Simulation summary

Task: estimate the r2SCAN result for Sr3Nb4O12 [Pmma].
Answer: net magnetic moment μ 0.00 μB/atom

Q: What does r2SCAN give for ScRh3Ge2 [P63/mmc]?
A: The formation energy per atom is -0.84 eV atom⁻¹.